GaAl₃Te₂SeS, sheet by SevenNet-l3i5 (machine-learned potential) -> enthalpy of mixing from the two-dimensional end members Ga₄Te₂SeS and Al₄Te₂SeS of the same structure type -13.29 meV per atom
Al2Ga2Te2SeS, sheet by PBE+D3 (remark: doubtful: it includes the strain energy of another functional's geometry) -> enthalpy of mixing from the two-dimensional end members Ga₄Te₂SeS and Al₄Te₂SeS of the same structure type -14.24 meV per atom